Within r2SCAN+rVV10, Ca,Nb-codoped polar orthorhombic Hf0.5Zr0.5O2 (Pca2₁) with 6.25% Ca and 12.5% Nb on the cation sites (σ = 0, single SQS configuration, Hf13Zr13Nb4Ca2O64) is found to have a mass density ρ of 7.710 g/cm³ and an effective frequency of the polar phonons of 296 cm-1.